Compound	Symmetry	System	Functional	Remark	all-valley density-of-states mass m_DOS at 300 K [m_0]	Effective DOS at 300 K [×10¹⁹ per cm³]	Modelled thermopower at 300 K for a carrier density of 1 × 10¹⁸ cm⁻³ [μV/K]	Modeled maximum power factor at 300 K [μW/(cm K²)]	High-frequency dielectric constant	Static dielectric constant ε0
rock-salt MgS	Fm-3m	holes	PBEsol on HSE06 bands + SOC	The power factor isn't converged with the carriers' mesh of wavevectors	2.2	7.9	560	7.4	4.90	15.0
Ga7AlAs8	No. 216	electrons	PBEsol on HSE06 bands	-	0.072	0.049	-140	23	10.9	12.9
gamma-InSe	No. 160	holes	PBEsol on HSE06 bands + SOC	-	0.58	1.1	390	8.9	7.10	9.6
GaAl3P4	No. 215	holes	PBEsol on HSE06 bands + SOC	-	1.4	4.1	500	26	7.80	10.0
rocksalt MgSe	-	holes	PBEsol on HSE06 bands + SOC	-	1.5	4.5	500	5.5	6.00	18.0
4H-SiC	P63mc	electrons	PBEsol on HSE06 bands	The power factor isn't converged with the carriers' mesh of wavevectors	0.76	1.7	-400	89	6.40	9.8
zincblende CdS	-	electrons	PBEsol on HSE06 bands	-	0.17	0.18	-230	4.0	5.30	9.2
β-TeO3	-	electrons	PBEsol on HSE06 bands	-	0.52	0.95	-360	3.8	4.30	12.9
MgTe	F-43m	electrons	PBEsol on HSE06 bands + SOC	-	0.18	0.20	-240	4.4	4.90	7.3
YVO4	I41/amd	electrons	PBEsol on HSE06 bands	-	1.1	3.1	-460	2.9	3.80	11.5
MgZnSe2	No. 115	holes	PBEsol on HSE06 bands + SOC	-	1.3	3.6	500	7.8	5.10	7.8
β-GaS	-	holes	PBEsol on HSE06 bands	-	1.1	3.1	450	7.2	5.90	8.2
Ga3AlN4	No. 8	holes	PBEsol on HSE06 bands + SOC	-	2.1	7.5	580	30	4.80	9.3